Simulation summary

With r²SCAN+U, we obtain for Sr$_{4}$CoRuO$_{8}$ (Cmmm, orthorhombic) a mean Bader basin volume (Sr) of 16.5 Å³, a mean Bader basin volume (Co) of 7.3 Å³, a mean Bader basin volume (Ru) of 9.4 Å³ and a mean Bader basin volume (O) of 13.7 Å³.
With r²SCAN, we obtain for Sc$_{3}$Ge$_{2}$S (Immm, orthorhombic) a mean Bader basin volume (Sc) of 11.4 Å³, a mean Bader basin volume (Ge) of 29.7 Å³ and a mean Bader basin volume (S) of 25.7 Å³.
Calculations on SrSiH (R$\bar{3}$m, rhombohedral) with r²SCAN yield a mean Bader basin volume (Sr) of 19.7 Å³, a mean Bader basin volume (Si) of 25.9 Å³ and a mean Bader basin volume (H) of 14.1 Å³.
Calculations on Na$_{2}$Ni$_{5}$O$_{10}$ (P$\bar{1}$, triclinic) with r²SCAN+U yield a mean Bader basin volume (Na) of 9.0 Å³, a mean Bader basin volume (Ni) of 7.0 Å³ and a mean Bader basin volume (O) of 13.4 Å³.
Calculations on MnFe$_{2}$Sb$_{2}$(PO$_{4}$)$_{6}$ (R$\bar{3}$, rhombohedral) with r²SCAN+U yield a mean Bader basin volume (Mn) of 12.2 Å³, a mean Bader basin volume (Fe) of 7.5 Å³, a mean Bader basin volume (Sb) of 8.4 Å³, a mean Bader basin volume (P) of 2.8 Å³ and a mean Bader basin volume (O) of 15.4 Å³.
With r²SCAN, we obtain for Sr$_{2}$CuGa (P2$_{1}$/m, monoclinic) a mean Bader basin volume (Sr) of 23.9 Å³, a mean Bader basin volume (Cu) of 31.8 Å³ and a mean Bader basin volume (Ga) of 38.8 Å³.
With r²SCAN+U, we obtain for Mn$_{3}$PaO$_{6}$ (P1, triclinic) a mean Bader basin volume (Mn) of 9.6 Å³, a mean Bader basin volume (Pa) of 15.9 Å³ and a mean Bader basin volume (O) of 13.2 Å³.
Calculations on Ca$_{2}$Ni$_{4}$SnAs$_{3}$ (P$\bar{4}$m2, tetragonal) with r²SCAN yield a mean Bader basin volume (Ca) of 13.2 Å³, a mean Bader basin volume (Ni) of 14.6 Å³, a mean Bader basin volume (Sn) of 20.5 Å³ and a mean Bader basin volume (As) of 21.2 Å³.
With r²SCAN, we obtain for K$_{2}$ZnCl$_{2}$F$_{2}$ (I4/mmm, tetragonal) a mean Bader basin volume (K) of 18.5 Å³, a mean Bader basin volume (Zn) of 9.4 Å³, a mean Bader basin volume (Cl) of 31.4 Å³ and a mean Bader basin volume (F) of 13.8 Å³.
With r²SCAN, we obtain for Ti$_{2}$Pt$_{2}$Ag (P4/mbm, tetragonal) a mean Bader basin volume (Ti) of 9.8 Å³, a mean Bader basin volume (Pt) of 21.9 Å³ and a mean Bader basin volume (Ag) of 19.1 Å³.
With r²SCAN, we obtain for CaLaAuSn (F$\bar{4}$3m, cubic) a mean Bader basin volume (Ca) of 14.8 Å³, a mean Bader basin volume (La) of 23.9 Å³, a mean Bader basin volume (Au) of 33.7 Å³ and a mean Bader basin volume (Sn) of 38.9 Å³.
Calculations on Mg$_{8}$Ni$_{2}$In (C2/m, monoclinic) with r²SCAN yield a mean Bader basin volume (Mg) of 9.1 Å³, a mean Bader basin volume (Ni) of 48.4 Å³ and a mean Bader basin volume (In) of 51.9 Å³.
With r²SCAN+rVV10, we obtain for Tl$_{2}$Pu$_{2}$HfSe$_{6}$ (C2/m, monoclinic) a mean Bader basin volume (Tl) of 31.9 Å³, a mean Bader basin volume (Pu) of 21.5 Å³, a mean Bader basin volume (Hf) of 13.6 Å³ and a mean Bader basin volume (Se) of 34.4 Å³.
With r²SCAN, we obtain for Ti$_{2}$V$_{2}$Co (I4/mmm, tetragonal) a mean Bader basin volume (Ti) of 11.1 Å³, a mean Bader basin volume (V) of 14.7 Å³ and a mean Bader basin volume (Co) of 18.1 Å³.
Calculations on Sc$_{3}$Ni$_{5}$Ga$_{6}$ (Pmmn, orthorhombic) with r²SCAN yield a mean Bader basin volume (Sc) of 11.0 Å³, a mean Bader basin volume (Ni) of 15.5 Å³ and a mean Bader basin volume (Ga) of 15.5 Å³.
With r²SCAN, we obtain for TeOF$_{2}$ (P2$_{1}$, monoclinic) a mean Bader basin volume (Te) of 16.6 Å³, a mean Bader basin volume (O) of 14.5 Å³ and a mean Bader basin volume (F) of 15.1 Å³.